First-principles data

CdS$_{3}$Zn$_{2}$ (100) in I$\bar{4}$m2, no. 119, 7.9 Å thick | PBE+U | E$_{vac}$ − E$_{CBM}$: 4.0 eV
HfZrC2 in R-3m | SevenNet-l3i5 (machine-learned potential) | cell volume per atom: 13 Å³/atom
ordered Sn$_{0.25}$Si$_{0.25}$Ge$_{0.5}$ in R3m, no. 160, neutral O$_{i}$, 32-atom simulation cell, with respect to the elemental phases | DFT (PBEsol) | defect formation energy: -2.5 eV
Mo2S3Te in Cm, sheet, 1 layer | HSE06@PBE | VBM depth below vacuum: 5.6 eV